Compound, Space group, System, Theory, Result
AgTi2(PO4)3, R-3c, -, r2SCAN, vibrational contribution to the free energy at 50 K 88 meV atom⁻¹; vibrational contribution to the free energy at 100 K 86 meV atom⁻¹; vibrational contribution to the free energy at 200 K 77 meV atom⁻¹; vibrational contribution to the free energy at 298 K 61 meV atom⁻¹; vibrational contribution to the free energy at 600 K -19 meV atom⁻¹; vibrational contribution to the free energy at 1000 K -176 meV atom⁻¹
Al2Se4Sr, "Cccm, #66", 600 K, r2SCAN+rVV10, median velocity of phonons carrying heat along the worst-conducting direction 1.5 km/s; median relaxation time τ of the heat carriers in the most thermally resistive direction 5.8 ps